Q: What does r²SCAN's bands fitted to HSE06's (with spin-orbit coupling) give for BaTeS₃ in Pnma?
A: The band gap of the bands used, in HSE06 with spin-orbit coupling is 2.63 eV.

Q: What does r²SCAN's bands fitted to HSE06's (with spin-orbit coupling) give for gamma-boron?
A: The band gap of the bands used, in HSE06 with spin-orbit coupling is 2.21 eV.